We ran rev-vdW-DF2 on the reaction cyclo[CH2CH2CH2CHCHCH]* → chd* + H* on Ir(100) (chd: 1,3-cyclohexadiene) (remark: not checked against measurements) and found that its reaction energy (each species adsorbed separately) is -0.56 eV.
We ran optB88-vdW//rev-vdW-DF2 on the reaction Cu(dmap)2* → Cu(CH3N(CH3)CH2CH(CH2)O)(dmap)* + H* on Al-terminated θ-CuAl2(001) (dmap: 1-dimethylamino-2-propoxide) (remark: this method puts whole depositions too far uphill; a bond is so stretched that an adsorbate may be little more than its pieces) and found that its reaction energy (each species adsorbed separately) is 0.53 eV.
When the reaction Ta(NH3)Cp(CO)4* → Ta(NH3)Cp(CO)3* + CO* on N-terminated ε-TaN(10-11) is calculated with optB88-vdW//rev-vdW-DF2 (remark: this method puts whole depositions too far uphill), the reaction energy (each species adsorbed separately) is -1.72 eV.
When the elementary step SiClF2* → SiF2* + Cl* on the Si-terminated ZrSi2(021) surface, axes c < a < b is calculated with r2SCAN+rVV10//rev-vdW-DF2 (remark: not checked against measurements), the reaction energy (each species adsorbed separately) is -0.62 eV.
We ran r2SCAN+rVV10 on the reaction Zn-O + H2O → Zn-OH + H-O of one molecule with one Zn-O bond in ZnSnO3 (amorphous) (attack at the Zn of one ZnO4 unit, on a typical 1.99 Å bond whose leaving O is shared by 4 Zn at 90°, 109° and 113° to it) (remark: this method missed its lab check on reaction energies; a learned potential made the glass; other bonds change too; the search is unsure in glasses with a metal; the energy may include a settling of the glass; the search may have missed a lower form) and found that its reaction energy (from the free gas and the empty glass, negative if favourable) is 1.23 eV.
We ran r2SCAN+rVV10//rev-vdW-DF2 on NHNH(ads) → NHN(ads) + H(ads) on the Rh(100) surface (remark: not checked against measurements) and found that its reaction energy (each species adsorbed separately) is 0.07 eV.
When SiCl2I* → SiClI* + Cl* on the Ni/Si-terminated NiSi(010) surface (lattice parameters b < a < c) is calculated with rev-vdW-DF2 (remark: not checked against measurements), the reaction energy (each species adsorbed separately) is -0.79 eV.
When the reaction P-O + HBr → P-Br + H-O of one molecule with one P-O bond in borophosphosilicate glass with a 3:2:14 molar ratio of boron to phosphorus to silicon (model composition Si28B6P4O75) (one 1.58 Å P–O bond picked for a low transition state and a low product, attacked P bonded to 4 O, leaving O bonded to 1 P and 1 Si at 137° to the bond) is calculated with r2SCAN+rVV10 (remark: this method missed its lab check on reaction energies; the glass is a bond-switching model), the reaction energy (from the free gas and the empty glass, negative if favourable) is -0.06 eV.
We ran RPBE//r2SCAN+rVV10 on the reaction O-H* + O-Y(C5H5)2* → (O)2Y(C5H5)* + CpH (later ligand exchange; following O-H* + YCp3 → O-Y(C5H5)2* + CpH; the grafted Y is bonded to one O and one OH of the surface) on hydroxylated (111) surface of bixbyite-type Y2O3, bearing 3.1 bridging OH groups per square nanometre (cell cross-section 1.94 nm² parallel to the surface) (remark: not checked against measurements) and found that its reaction energy (to the separated products) is 0.29 eV, its reaction energy (to the separated products, at the best site found) is 0.20 eV and its reaction energy (to the adsorbed products, before desorption) is 1.32 eV.
We ran ωB97M-V//r2SCAN+rVV10 on the ligand transfer F* + SiCl2(CH3)2 → Cl* + SiFCl(CH3)2, which hands Cl to the added Ga atom (originally bonded to 6 F) on (01-12) surface of GaF3 with one extra GaF3 unit (simulation cell with a 2.01 nm² cross-section parallel to the surface) (remark: not checked against measurements; the product has a lower form) and found that its reaction energy (from the separated reactants to the separated products) is -0.47 eV.
We ran RPBE//rev-vdW-DF2 on the reaction ZrHCpCl2* + H* → ZrCpCl2* + H2* on Al-terminated D023-ZrAl3(110) (remark: this method puts whole depositions too far uphill) and found that its reaction energy (each species adsorbed separately) is 0.51 eV.
When the Langmuir–Hinshelwood step BH3* + Cl* → BH2* + HCl* on the (0001) surface of Ru precovered with 5.9 Cl per nm² (1.02 nm² of surface per periodic cell) is calculated with RPBE//rev-vdW-DF2 (remark: not checked against measurements), the reaction energy (each species adsorbed separately) is 0.60 eV.
When the reaction COH* → CO* + H* on Mo/Si-terminated tetragonal MoSi2(110) is calculated with r2SCAN+rVV10//rev-vdW-DF2 (remark: not checked against measurements), the reaction energy (each species adsorbed separately) is -0.69 eV.
When the reaction Si-N + HCl → Si-Cl + H-N of one molecule with one Si-N bond in a-SiCN:H with 21 at.% H (modeled as Si46N32C26H28) (one representative scissile bond of 1.73 Å making angles of 121° and 122° at N, first shells: 2 N and 2 C around the attacked Si, 3 Si around the leaving N) is calculated with r2SCAN+rVV10 (remark: this method missed its lab check on reaction energies; the glass is a bond-switching model; this glass's gap and easiest reactions may be those of defects; the attacked bond doesn't fully break), the reaction energy (from the free gas and the empty glass, negative if favourable) is 1.51 eV.
We ran r2SCAN+rVV10 on the reaction W-O + HBr → W-Br + H-O of one molecule with one W-O bond in amorphous WO3 (lowest found in a search over such bonds) (remark: this method missed its lab check on reaction energies; a learned potential made the glass; its cells are open ones, with large voids; the search is unsure in glasses with a metal) and found that its reaction energy (from the free gas and the empty glass, negative if favourable) is -1.29 eV.
When the reaction O-H* + AlBr3 → O-AlBr2* + HBr (first ligand exchange) on monoclinic HfO2(-111) hydroxylated to 2.3 terminal OH/nm² and 2.3 bridging OH/nm² (calculated in a cell of 1.31 square nanometers) is calculated with r2SCAN+rVV10 (remark: not checked against measurements; other bonds change too), the reaction energy (from the separated reactants to the separated products) is -2.07 eV.
We ran r2SCAN+rVV10//rev-vdW-DF2 on the reaction Hf(N(CH3)2)Cp(NH)* → HfCp(NH)* + N(CH3)2* on Hf/N-terminated HfN(100) (remark: this method puts whole depositions too far uphill) and found that its reaction energy (each species adsorbed separately) is 0.70 eV.
We ran r2SCAN+rVV10//rev-vdW-DF2 on the surface reaction Mo(NH3)Cl5(ads) → Mo(NH2)Cl5(ads) + H(ads) on the Mo/N-terminated (001) plane of β-Mo2N (remark: this method puts whole depositions too far uphill; may include the slab's own magnetism) and found that its reaction energy (each species adsorbed separately) is 0.25 eV.
When the dissociation of SiH3F* into SiH2F* and H* on the Si-terminated HfSi(210) surface (lattice parameters b < c < a) is calculated with optB88-vdW//rev-vdW-DF2 (remark: not checked against measurements), the reaction energy (each species adsorbed separately) is 0.23 eV.
When the reaction Si-O + H2 → Si-H + H-O of one molecule with one Si-O bond in amorphous SiO2 structure of typical density obtained via bond-switching moves (at a typical Si–O–Si linkage of 146°, breaking bond 1.61 Å, target Si bonded to 4 O, leaving O to 2 Si) is calculated with PBE0-D3(BJ) on r2SCAN+rVV10 geometries (remark: the same calculation in r2SCAN+rVV10 missed its lab check on reaction energies; the glass is a bond-switching model), the reaction energy (from the free gas and the empty glass, negative if favourable) is 1.43 eV.
We ran RPBE//r2SCAN+rVV10 on the reaction C2H4(g) → C2H4* (addition to dangling bonds; one C atom bonds to each site) at two top atoms that face each other across a trough (bare Si and bare Si) on otherwise H-saturated Si(110) (cell cross-section 1.25 nm² parallel to the surface) (remark: not checked against measurements) and found that its reaction energy (from the separated reactants to the product) is -2.23 eV.
When the reaction SiH3* → SiH2* + H* (further dissociation; following SiH4 → SiH3* + H*; the grafted Si is bonded to one Al of the surface) on clean (111) surface of Al (cell cross-section 1.10 nm² parallel to the surface) is calculated with r2SCAN+rVV10 (remark: not checked against measurements), the reaction energy (to the product, at the best site found) is 0.48 eV.
We ran optB88-vdW//rev-vdW-DF2 on the step Al(N,N'-dimethylacetamidinate)(CH3)* → Al(N,N'-dimethylacetamidinate)* + CH3* on Cu(111) (Me-amd: N,N'-dimethylacetamidinate) (remark: this method puts whole depositions too far uphill) and found that its reaction energy (each species adsorbed separately) is 0.78 eV.
We ran HSE06-D3(BJ)//r2SCAN+rVV10 on the reaction N-H* + N-Si(NH2)3* → (N)2Si(NH2)2* + NH3 (condensation; following N-H* + SiCl4 → N-SiCl3* + HCl and then N-SiCl3* + NH3 → N-SiCl2(NH2)* + HCl and then N-SiCl2(NH2)* + NH3 → N-SiCl(NH2)2* + HCl and then N-SiCl(NH2)2* + NH3 → N-Si(NH2)3* + HCl; the grafted Si is bonded to one NH of the surface) on β-Si3N4(0001) (NH2: 6.0/nm², NH: 6.0/nm²) (calculated in a cell of 1.50 square nanometers) (remark: not checked against measurements; the by-product is still bonded) and found that its reaction energy (to the adsorbed products, before desorption) is 1.67 eV.
When the reaction WF6 → WF5* + F* (dissociative adsorption) on pristine AlN(10-10) surface (cell cross-section 0.93 nm² parallel to the surface) is calculated with HSE06-D3(BJ)//r2SCAN+rVV10 (remark: not checked against measurements; other bonds change too), the reaction energy (from the separated reactants to the product) is -7.06 eV.
When the reaction GeH3* → GeH2* + H* (decomposition of an adsorbed fragment; the group's H moves to a surface Si atom that is three or more bonds from its site) at the two atoms of one dimer (Si-GeH3 and Ge-H) on otherwise clean Si(001)-2×1 (2.36 nm² cell) is calculated with RPBE//r2SCAN+rVV10 (remark: not checked against measurements; a bare dimer is flat rather than buckled in some state), the reaction energy is 0.53 eV and the reaction energy (to the product, at the best site found) is -0.85 eV.
When the elementary step SiH3CH3* → CH3* + SiH3* on the Si-terminated tetragonal WSi2(112) slab bearing 4.0 N(CH3)2 species per nm² (1.24 nm² of surface per periodic cell) is calculated with r2SCAN+rVV10//rev-vdW-DF2 (remark: not checked against measurements), the reaction energy (each species adsorbed separately) is -0.57 eV.
When cyclo[CH(SiH)CHCHCHCH]* ⟶ (Cp)* + SiH* on Ti5Si3(0001) with mixed Si/Ti termination is calculated with rev-vdW-DF2 (remark: not checked against measurements; the program warned about an electronic state), the reaction energy (each species adsorbed separately) is -1.15 eV.
When the surface reaction cyclo[CH2CH2CH2CH2CH2]* → cyclo[CH2CH2CH2CH2CH]* + H* over the Al-terminated (100) plane of NiAl is calculated with r2SCAN+rVV10//rev-vdW-DF2 (remark: not checked against measurements), the reaction energy (each species adsorbed separately) is -0.71 eV.
When the reaction Al-O + HCl → Al-Cl + H-O of one molecule with one Al-O bond in Zr2Al2O7 (amorphous) (at a representative 2.08 Å Al–O bond, attacked Al coordinated by 5 O, leaving O by 2 Al and 2 Zr at 91°, 94° and 109° to the bond) is calculated with r2SCAN+rVV10 (remark: this method missed its lab check on reaction energies; a learned potential made the glass; other bonds change too; the search is unsure in glasses with a metal; the molecule falls apart with no barrier), the reaction energy (from the free gas and the empty glass, negative if favourable) is 1.82 eV.
When splitting of surface-bound SiI2OC(CH3)(CHC(CH3)(O)) into acac* and SiI2* on the Co/Si-terminated (110) facet of CoSi2 (acac: acetylacetonate) is calculated with r2SCAN+rVV10//rev-vdW-DF2 (remark: not checked against measurements; an adsorbate has partly split), the reaction energy (each species adsorbed separately) is 0.17 eV.
When HCl(ads) → Cl(ads) + H(ads) on Al/Ir-terminated IrAl(110) with a preadsorbed Cl coverage of 7.8 nm⁻² (1.02 nm² of surface per periodic cell) is calculated with optB88-vdW//rev-vdW-DF2 (remark: not checked against measurements; the layer rearranges into a higher form than its reference, and a lower one may exist), the reaction energy (each species adsorbed separately) is 0.05 eV.